Simulation summary

According to PET-MAD-S 1.6 (machine-learned potential), eta-AuSn4 (space group Ccce) (+2% biaxial strain in the (001) plane, other dimensions held) has an energy relative to the unstrained cell of 7.470 meV/atom and a mean in-plane stress, positive in tension of 2.238 GPa.
At the DFT-PBEsol level, Zn3Al4Ga (space group R-3m) (+2.4% shear strain between [1-100] and [11-20]) shows a density of states within about 0.2 eV of the Fermi level of 0.345 states/eV per atom, an energy relative to the unstrained cell of 0.385 meV/atom and a shear stress of 0.424 GPa.